{"compound": "wurtzite GaN", "space_group": "P63mc", "system": "Cd on Ga's site next to Mn on Ga's site, charge -1, spin 2, about Cs symmetry, nucleus: Ga with 4 N at 1.92 to 1.96 Å, 3.2 Å from the atom with the most spin, mean of 2 alike", "method": "PBEsol on HSE06 geometries", "remark": "the isotropic part lacks core polarization", "isotropic ⁶⁹Ga hyperfine coupling a [MHz]": 17.6, "axial ⁶⁹Ga hyperfine coupling b (A∥ = a + 2b) [MHz]": 1.03}